Sc2Cr2CSi2 (space group C2/m, monoclinic) by r²SCAN -> length of lattice vector a 10.29 angstrom, b lattice parameter 3.499 angstrom, c-axis lattice parameter 6.702 angstrom, D_calc 4.374 g cm⁻³, average distance from each atom to its closest neighbor 2.159 angstrom, conventional-cell β 124.5 °
Hf3TiRh4Si4 (space group Cm, monoclinic) by r²SCAN -> formation enthalpy -1.09 eV/atom